InGaZnO4 quenched into the amorphous state at 3 K ps⁻¹, In atom (with a share of the trapped electrons; neighbours O at 2.06, 2.11, 2.14 and 2.25 Å; nearest metal Ga at 2.77 Å; 1.98 Å from the defect) at an O vacancy (charge 0; the missing O was bonded to 2 In, 1 Ga and 1 Zn; nearest metals Ga at 1.5 Å, Zn at 1.8 Å, In at 2.0 Å, In at 2.5 Å and Zn at 3.3 Å); r2SCAN ΔSCF (remark: not checked against measurements; a learned potential made the glass); core-level In 3d binding-energy shift (relative to its element's mean in the defect-free film): -0.16 eV
gaseous InF3(CO), name: carbonyltrifluoroindium; ωB97X-D3(BJ); zero-point energy: 0.328 eV; lowest harmonic wavenumber: 39 cm-1; highest harmonic wavenumber: 2326 cm-1
the aqueous cleavage of the Si-Si bond of Si(OH)3-SiH2CH3 (a cluster model of carbon-doped silicon) by OH⁻, 3 further explicit waters, etchant at 1 mol/L, associative path; DLPNO-CCSD(T)/CBS//B3LYP-D4 plus ωB97M-V/SMD solvation (remark: this method missed its lab check; the change with temperature is unreliable; B3LYP-D4 and ωB97M-V disagree, so the saddle may be misplaced); log10 of the Eyring rate per bond in s⁻¹ (80 °C, 1 mol/L of etchant): 4.8
4H-SiC(0001) with all other sites capped by H, reaction GeH4(g) → GeH3* + H* (dissociative adsorption) at two neighbouring top atoms (bare Si and bare Si), 0.98 nm² simulation cell; RPBE//r2SCAN+rVV10 (remark: not checked against measurements; its electronic state is in doubt; other bonds change too); reaction energy (from the separated reactants to the product): -1.15 eV